DFT results

At the BEEF-vdW level, Nb2Ga3Al3 [P-4m2] shows a theoretical occupied-unoccupied gap of 0.000 eV. According to DFT (PBEsol), tetragonal In2N7Sc3Y2 [No. 107] has a theoretical occupied-unoccupied gap of 0.104 eV. At the SCAN level, a substitutional Cl impurity at the Te site (Cl_Te) (next to 4 Pb and 2 Sn) in monoclinic Pb2SeSn2Te3 [No. 12] (16.7% Cl) shows a theoretical occupied-unoccupied gap of 0.000 eV. According to hybrid DFT (HSE06), a substitutional Pt impurity at the Li site (Pt_Li) in ferroelectric LiNbO3 (1 in 14) has a theoretical occupied-unoccupied gap of 1.492 eV, a M_tot per cell of 1 Bohr magnetons and a highest spin moment of any atom of 0.692 Bohr magnetons.